DFT results

- Pb4CdS2Se3 (R-3m), on the lattice of Pb4MgS2Se3: HSE (remark: doubtful) electron effective mass 0.16 m_e
- intermetallic MoPt12 (Im-3): EAM (force field) volume 16.0 Å³/atom
- ZnMoN2 (P-3m1): HISS density of states within about 0.4 eV of the Fermi level 0.242 states/eV per atom
- ZrGe2O6 (P-31m): r²SCAN (remark: doubtful) electron effective mass 0.89 m_e